Formula; Symmetry; Method; Remark; Result; experiment
MnFe₂Ni₄Ga; No. 38; PET-OMat-S (machine-learned potential); -; "Hill shear modulus 77.02 GPa; Young's modulus (Voigt–Reuss–Hill average) 183.0 GPa; maximum zone-centre vibrational frequency of the computational cell 284.0 cm⁻¹; Hill-averaged Poisson ratio 0.188; vL (polycrystal) 4.831 km/s; transverse wave speed cT in a polycrystalline solid 2.995 km/s"; -
ordered Rb₀.₆Li₀.₄I; No. 71; PET-OMAD-S (machine-learned potential); -; "Hill shear modulus 7.00 GPa; Young's modulus (Voigt–Reuss–Hill average) 17.92 GPa; Hill-averaged Poisson ratio 0.280; vL (polycrystal) 2.368 km/s; transverse wave speed cT in a polycrystalline solid 1.310 km/s; θD from the mean sound velocity 130.6 K"; -
Mn16SiGe; C2/m; SevenNet-l3i5 (machine-learned potential); -; "Hill shear modulus 65.18 GPa; Young's modulus (Voigt–Reuss–Hill average) 175.0 GPa; maximum zone-centre vibrational frequency of the computational cell 340.5 cm⁻¹; mixing enthalpy with respect to I4/mmm Mn₈Si and I4/mmm Mn₈Ge 0.932 meV/atom; Hill-averaged Poisson ratio 0.343; vL (polycrystal) 5.768 km/s"; -
In₅AlAsP₃Sb₂; No. 6; PET-OMAD-S (machine-learned potential); -; "Hill shear modulus 24.64 GPa; Young's modulus (Voigt–Reuss–Hill average) 64.33 GPa; maximum zone-centre vibrational frequency of the computational cell 407.1 cm⁻¹; mixing enthalpy with respect to Pm In₅AlP₄Sb₂ and Pm In₅AlAs₄Sb₂ -0.671 meV/atom; Hill-averaged Poisson ratio 0.305; empirical-model Hv 3.721 GPa"; -
TaMo5Ir6; Pmm2; MACE-MPA-0 (machine-learned potential); -; "Hill shear modulus 156.0 GPa; Young's modulus (Voigt–Reuss–Hill average) 401.6 GPa; maximum zone-centre vibrational frequency of the computational cell 197.1 cm⁻¹; mixing enthalpy with respect to Pmma MoIr and Pmma TaIr 8.942 meV/atom; Hill-averaged Poisson ratio 0.287; vL (polycrystal) 5.621 km/s"; -
MgPb₄Se₅; No. 12; SevenNet-l3i5 (machine-learned potential); -; "Hill shear modulus 23.00 GPa; Young's modulus (Voigt–Reuss–Hill average) 59.38 GPa; Hill-averaged Poisson ratio 0.291; vL (polycrystal) 3.256 km/s; transverse wave speed cT in a polycrystalline solid 1.769 km/s; θD from the mean sound velocity 193.1 K"; -
ordered Sr₀.₅Ca₁.₅CuSb; No. 115; PBEsol; -; "Hill shear modulus 25.59 GPa; Young's modulus (Voigt–Reuss–Hill average) 64.14 GPa; maximum zone-centre vibrational frequency of the computational cell 201.9 cm⁻¹; mixing enthalpy with respect to Fm3̄m Sr₂CuSb and Fm3̄m Ca₂CuSb 7.834 meV/atom; Hill-averaged Poisson ratio 0.253; vL (polycrystal) 4.072 km/s"; -
ZrSiO₄; No. 31; PBEsol; -; "Hill shear modulus 52.23 GPa; Young's modulus (Voigt–Reuss–Hill average) 125.1 GPa; Hill-averaged Poisson ratio 0.197; vL (polycrystal) 5.463 km/s; transverse wave speed cT in a polycrystalline solid 3.354 km/s; θD from the mean sound velocity 496.7 K"; "ZrSiO4 (metamict zircon): transverse speed of sound = 4.086 km/s (298 K, metamict, Hill average of single-crystal constants, ultrasonic pulse); ZrSiO4 (phase not stated): shear modulus = 109 GPa (isotropic average), Poisson's ratio = 0.25 (298 K); ZrSiO4 (zircon, I41/amd): Young's modulus = 195 GPa (298 K); ZrSiO4 (zircon, metamict): longitudinal speed of sound = 8.308 km/s (single crystal, 298 K, metamict (radiation-damaged), Hill average from single-crystal elastic constants, ultrasonic pulse), Debye temperature = 607.5 K (single crystal, 298 K, from elastic constants, metamict (radiation-damaged), another sample, Hill average, ultrasonic pulse)"
ordered Cd₀.₂Zn₀.₈S₀.₄Se₀.₆; No. 160; Stillinger-Weber (force field); -; "Hill shear modulus 33.74 GPa; Young's modulus (Voigt–Reuss–Hill average) 87.33 GPa; single-crystal elastic constant C11 114.2 GPa; single-crystal elastic constant C12 46.59 GPa; single-crystal elastic constant C13 46.50 GPa; single-crystal elastic constant C33 129.5 GPa"; -
K₃MgZn₂As₃O₁₂; No. 5; MACE-MPA-0 (machine-learned potential); -; "Hill shear modulus 16.59 GPa; Young's modulus (Voigt–Reuss–Hill average) 44.46 GPa; maximum zone-centre vibrational frequency of the computational cell 866.5 cm⁻¹; mixing enthalpy with respect to I4̄ KMgAsO₄ and I4̄ KZnAsO₄ 0.337 meV/atom; Hill-averaged Poisson ratio 0.340; vL (polycrystal) 4.771 km/s"; -
chalcopyrite ZnSnAs₂; -; MACE-MPA-0 (machine-learned potential); -; "Hill shear modulus 24.85 GPa; Young's modulus (Voigt–Reuss–Hill average) 65.47 GPa; single-crystal elastic constant C11 81.59 GPa; single-crystal elastic constant C12 48.47 GPa; single-crystal elastic constant C13 49.30 GPa; single-crystal elastic constant C33 79.89 GPa"; Young's modulus = 98 GPa
Cd3Zn4SSe6; Cm; PBEsol; -; "Hill shear modulus 22.30 GPa; Young's modulus (Voigt–Reuss–Hill average) 59.52 GPa; Hill-averaged Poisson ratio 0.334"; -
KNa2Au3As2; R-3m; SG4; -; "Hill shear modulus 16.15 GPa; Young's modulus (Voigt–Reuss–Hill average) 41.90 GPa; single-crystal elastic constant C11 55.79 GPa; single-crystal elastic constant C12 25.36 GPa; single-crystal elastic constant C13 21.79 GPa; single-crystal elastic constant C33 60.85 GPa"; -
ordered Sc₀.₅Al₀.₅N; No. 115; PET-OMat-S (machine-learned potential); -; "Hill shear modulus 62.49 GPa; Young's modulus (Voigt–Reuss–Hill average) 165.5 GPa; mixing enthalpy with respect to F4̄3m AlN and F4̄3m ScN 102.6 meV/atom; Hill-averaged Poisson ratio 0.325; vL (polycrystal) 8.541 km/s; transverse wave speed cT in a polycrystalline solid 4.353 km/s"; -
Sc₂NiIn₂Sn₄; No. 65; PET-OMat-S (machine-learned potential); -; "Hill shear modulus 36.53 GPa; Young's modulus (Voigt–Reuss–Hill average) 92.45 GPa; Hill-averaged Poisson ratio 0.266; vL (polycrystal) 4.053 km/s; transverse wave speed cT in a polycrystalline solid 2.290 km/s; θD from the mean sound velocity 268.2 K"; -
ordered W₀.₈Mo₀.₂Si₂; No. 12; MACE-MPA-0 (machine-learned potential); -; "Hill shear modulus 196.4 GPa; Young's modulus (Voigt–Reuss–Hill average) 483.2 GPa; Hill-averaged Poisson ratio 0.230; vL (polycrystal) 7.842 km/s; transverse wave speed cT in a polycrystalline solid 4.644 km/s; θD from the mean sound velocity 642.9 K"; -
ordered Cs₀.₅K₀.₅NaTe₀.₂₅Se₀.₇₅; No. 6; MACE-MPA-0 (machine-learned potential); -; "Hill shear modulus 9.38 GPa; Young's modulus (Voigt–Reuss–Hill average) 24.17 GPa; maximum zone-centre vibrational frequency of the computational cell 191.3 cm⁻¹; mixing enthalpy with respect to P21/m CsKNa₂Te₂ and P21/m CsKNa₂Se₂ 9.941 meV/atom; Hill-averaged Poisson ratio 0.288; vL (polycrystal) 3.101 km/s"; -
FrCsAu₆Se₄; No. 12; PET-MAD-S 1.6 (machine-learned potential); -; "Hill shear modulus 5.92 GPa; Young's modulus (Voigt–Reuss–Hill average) 15.36 GPa; maximum zone-centre vibrational frequency of the computational cell 235.3 cm⁻¹; mixing enthalpy with respect to P3̄m1 FrAu₃Se₂ and P3̄m1 CsAu₃Se₂ -0.216 meV/atom; Hill-averaged Poisson ratio 0.298; vL (polycrystal) 1.582 km/s"; -
Mn4CoTe6; R-3; r2SCAN; doubtful; "Hill shear modulus 19.90 GPa; Young's modulus (Voigt–Reuss–Hill average) 53.02 GPa; single-crystal elastic constant C11 85.20 GPa; single-crystal elastic constant C12 39.12 GPa; single-crystal elastic constant C13 40.76 GPa; single-crystal elastic constant C33 65.51 GPa"; -
CsK₂Cr₃Te₆; No. 12; PBEsol; -; "Hill shear modulus 20.94 GPa; Young's modulus (Voigt–Reuss–Hill average) 52.80 GPa; maximum atom-resolved spin moment 3.070 μB; mixing enthalpy with respect to R3̄m CsCrTe₂ and R3̄m KCrTe₂ 7.837 meV/atom; Hill-averaged Poisson ratio 0.261; vL (polycrystal) 3.483 km/s"; -
Cd₈O₂SeS₅; No. 6; SevenNet-l3i5+D3(BJ) (machine-learned potential); -; "Hill shear modulus 13.88 GPa; Young's modulus (Voigt–Reuss–Hill average) 38.85 GPa; maximum zone-centre vibrational frequency of the computational cell 385.3 cm⁻¹; mixing enthalpy with respect to Pmn21 Cd₄OS₃ and Pmn21 Cd₄OSe₃ -0.201 meV/atom; Hill-averaged Poisson ratio 0.399; vL (polycrystal) 3.970 km/s"; -
CoPtNi₃; No. 107; EAM (force field); -; "Hill shear modulus 62.44 GPa; Young's modulus (Voigt–Reuss–Hill average) 168.3 GPa; single-crystal elastic constant C11 287.2 GPa; single-crystal elastic constant C12 114.9 GPa; single-crystal elastic constant C13 163.2 GPa; single-crystal elastic constant C33 204.5 GPa"; -
ordered Cd₀.₂₅Zn₀.₅Hg₀.₂₅Se; No. 82; Stillinger-Weber (force field); -; "Hill shear modulus 26.23 GPa; Young's modulus (Voigt–Reuss–Hill average) 68.57 GPa; maximum zone-centre vibrational frequency of the computational cell 315.6 cm⁻¹; mixing enthalpy with respect to I4̄2m CdHg₃Se₄ and I4̄2m CdZn₃Se₄ 4.004 meV/atom; Hill-averaged Poisson ratio 0.307; vL (polycrystal) 3.884 km/s"; -
BaY₃Ru; No. 194; PET-OMAD-S (machine-learned potential); -; "Hill shear modulus 20.63 GPa; Young's modulus (Voigt–Reuss–Hill average) 51.80 GPa; single-crystal elastic constant C11 70.89 GPa; single-crystal elastic constant C12 28.53 GPa; single-crystal elastic constant C13 11.94 GPa; single-crystal elastic constant C33 72.17 GPa"; -
YCuHf₂N₄; No. 63; PET-OMAD-S (machine-learned potential); -; "Hill shear modulus 129.2 GPa; Young's modulus (Voigt–Reuss–Hill average) 322.0 GPa; maximum zone-centre vibrational frequency of the computational cell 729.6 cm⁻¹; Hill-averaged Poisson ratio 0.246; vL (polycrystal) 6.188 km/s; transverse wave speed cT in a polycrystalline solid 3.589 km/s"; -
CsGaP; No. 71; PET-OMAD-S (machine-learned potential); -; "Hill shear modulus 14.36 GPa; Young's modulus (Voigt–Reuss–Hill average) 35.50 GPa; Hill-averaged Poisson ratio 0.236; vL (polycrystal) 3.183 km/s; transverse wave speed cT in a polycrystalline solid 1.871 km/s; θD from the mean sound velocity 195.5 K"; -
GaAl₅P₄As₂; No. 156; PBEsol; -; "Hill shear modulus 44.50 GPa; Young's modulus (Voigt–Reuss–Hill average) 113.0 GPa; single-crystal elastic constant C11 149.9 GPa; single-crystal elastic constant C12 52.53 GPa"; -
MnCo6P4; P-6m2; r2SCAN; doubtful; "Hill shear modulus 104.8 GPa; Young's modulus (Voigt–Reuss–Hill average) 269.9 GPa; single-crystal elastic constant C11 366.6 GPa; single-crystal elastic constant C12 133.9 GPa; single-crystal elastic constant C13 143.7 GPa; single-crystal elastic constant C33 336.6 GPa"; -
Hf2AlB6; P6/mmm; PET-OMat-S (machine-learned potential); -; "Hill shear modulus 174.8 GPa; Young's modulus (Voigt–Reuss–Hill average) 410.6 GPa; single-crystal elastic constant C11 502.3 GPa; single-crystal elastic constant C12 77.67 GPa; single-crystal elastic constant C13 97.34 GPa; single-crystal elastic constant C33 358.0 GPa"; -
Ti₃Se; No. 82; SevenNet-l3i5 (machine-learned potential); -; "Hill shear modulus 39.54 GPa; Young's modulus (Voigt–Reuss–Hill average) 105.8 GPa; single-crystal elastic constant C11 162.0 GPa; single-crystal elastic constant C12 99.21 GPa; single-crystal elastic constant C13 72.13 GPa; single-crystal elastic constant C33 171.5 GPa"; -
In₅GaTeSe₅; No. 8; PET-MAD-S 1.6+D3(BJ) (machine-learned potential); -; "Hill shear modulus 14.59 GPa; Young's modulus (Voigt–Reuss–Hill average) 37.12 GPa; Hill-averaged Poisson ratio 0.272"; -
Li2RaGeSe4; I-42m; PET-MAD-S 1.6 (machine-learned potential); -; "Hill shear modulus 15.47 GPa; Young's modulus (Voigt–Reuss–Hill average) 41.11 GPa; single-crystal elastic constant C11 57.56 GPa; single-crystal elastic constant C12 30.13 GPa; single-crystal elastic constant C13 32.53 GPa; single-crystal elastic constant C33 53.63 GPa"; -